Al(C₂H₅)F* dissociation to Al(C₂H₅)* + F* on the (110) face of Al-terminated D0₂₃ (ZrAl3-type) ZrAl₃ | optB88-vdW//rev-vdW-DF2 (remark: the same calculation in rev-vdW-DF2 missed its lab check) | activation energy (Ea) relative to the adsorbed reactant state: 0.47 eV
bixbyite Y₂O₃(111) with a bridging hydroxyl coverage of 3.1 OH/nm², reaction OH* + MeSO3H → O3SMe* + H2O (surface group's replacement), A = 1.94 nm² per surface cell | HSE06-D3(BJ)//r2SCAN+rVV10 (remark: not checked against measurements; a barrierless path may exist; a higher saddle may lie on the way; a lower path may exist; the product isn't quite the equation's; the saddle covers only a later part of the step; the saddle covers only part of the step; the saddle may be that of another motion) | reverse barrier from the adsorbed products: 0.79 eV
2H-aluminum nitride, Ge_Al–Sc_Al complex, charge -1, atom: N with 3 Al at 1.89 to 1.90 Å and 1 Ge at 1.99 Å, 2.0 Å from the defect | DFT-r2SCAN | ground-state Bader charge of N: -2.18 e | shift in the QTAIM atomic charge of N from its value in the defect-free crystal: 0.23 e
platinum dialuminide in #225, free-standing 1.05 nm diameter [110] nanowire, 21 atoms/cell, cell formula Al₁₄Pt₇, 300 K, I ∥ wire axis | PBEsol on rescaled r2SCAN geometries (remark: not checked against measurements; partly reconstructed from the ideal cut) | conductance in the ballistic limit: 6.42 G₀ | specific ballistic conductance Gb/A: 0.578 ×10¹⁵ S/m² | Sharvin conductance per unit area relative to the bulk value: 0.650 | electrical conductivity normalized to the bulk value for the same constant relaxation time: 0.547
silicon carbide in #186, interstitial Si at the Si core of the basal 90° Shockley partial, 4H polytype, Burgers vector 1/3⟨1-100⟩, line along ⟨11-20⟩, glide plane (0001), core structure: glide set, with the single-period reconstruction, one defect per 12.3 Å of line | dielectric-dependent r2SCAN hybrid on r2SCAN geometries (remark: the same calculation in r2SCAN missed its lab check in Si; may include the metastable core's own relaxation) | binding energy to the dislocation (positive = attractive) for a mid-gap Fermi level, charge state 0 at the core and +2 in the bulk: 4.07 eV
Ti(CH3CH(CH3)O)4 adsorbed on Si/Ti-terminated C54-TiSi2(131) (axes a < b < c) | optB88-vdW//rev-vdW-DF2 (remark: the same calculation in rev-vdW-DF2 missed its lab check) | adsorption energy, with more negative values meaning stronger binding: -4.01 eV | formation energy taking Ti(s), CH₄(g), H₂O(g) and H₂(g) as the reference states: -0.21 eV
hafnium oxide in #29, Mg_Hf–N_O complex, charge +2, spin 1/2, on the O site with 3 Hf at a mean 2.10 Å, about C1 symmetry, nucleus: O with 4 Hf at 2.10 to 2.34 Å, 3.63 Å from the atom with the most spin | DD-PBE0 on HSE06 geometries (remark: the electron may be partly the host's own) | ¹⁷O A_iso: -2.85 MHz | ¹⁷O anisotropic hfi parameter (A∥ − a)/2: -1.44 MHz | nuclear quadrupole coupling constant of ¹⁷O: 0.97 MHz | Voronoi atomic spin population ρ: 0.008 electrons
Al₂SiO₅-covered GaN(0001), added Si atom (bonded to 3 N at 1.78 to 1.79 Å; 1.0 Å into the GaN from the interface at the Ga face (0001) of GaN) at a Ga dangling bond (backed by three N) with Si in place of the Ga (charge +1; spin moment 1 μB; 1.0 Å into the GaN from the interface at the Ga face (0001) of GaN) in a stack | DFT-HSE06 (remark: one small model of the interface) | ground-state intrinsic atomic orbital (IAO) charge on the silicon atom: 1.11 e
amorphous In-Ga oxide (In:Ga = 1:5), H atom (of a hydroxyl; nearest O at 0.968 and 2.07 Å; its O has Ga at 1.92 Å (which has 5 O), In at 2.12 Å (5 O)) at an O vacancy holding two H (charge +2; as one H on metal and a hydroxyl; the missing O was bonded to 3 Ga; nearest metals Ga at 1.9 Å, Ga at 1.9 Å, Ga at 3.1 Å, Ga at 3.8 Å and Ga at 3.9 Å) | DFT-r2SCAN (remark: such values missed their lab check, which had only other elements; a learned potential made the glass) | electric quadrupole coupling constant C_Q of the ²H nucleus: 0.289 MHz | asymmetry parameter of the nuclear quadrupole interaction: 0.04
Hf₀.₂₅Zr₀.₇₅O₂:Ca (3.12 cat%) in the monoclinic P21/c phase with compensating V_O on 1.56% of sites, zero external stress, random alloy modelled by one Zr₂₄Hf₇CaO₆₃ SQS | DFT-r2SCAN (remark: not checked against measurements) | energy relative to the polar o-phase (Pca2_1): -46.7 meV per formula unit
a-GaZnO (Ga:Zn = 1:5), O atom (neighbours Zn at 1.85 Å (which has 3 O), Zn at 1.94 Å (4 O), Zn at 1.95 Å (4 O)), defect-free, melt-quenched sample 1, broadened by 1 eV, energy scale aligned to the experimental peak of ZnO | r2SCAN with half a core hole (remark: such values missed their lab check; a learned potential made the glass) | oxygen K-edge photoabsorption onset (defined by σ reaching 0.25 Mb): 531.23 eV | spectral centroid Ec of the oxygen K-edge absorption in the range 528 to 548 eV: 538.67 eV | O K-edge NEXAFS peak position (1st of 3): 534.5 eV | energy of the 2nd of 3 peaks in the O K-edge XANES: 540.0 eV | O K-edge absorption peak energy (3rd of 3 peaks): 544.2 eV
amorphous-phase GeO₂, reaction Ge-O + CH3OH → Ge-OCH3 + H-O of one molecule with one Ge-O bond, minimum over the sampled bonds of this type | r2SCAN+rVV10 (remark: this method missed its lab check on reaction energies; a learned potential made the glass; the attacked bond doesn't fully break) | energy of the product minus that of the free molecule plus the empty glass: -0.91 eV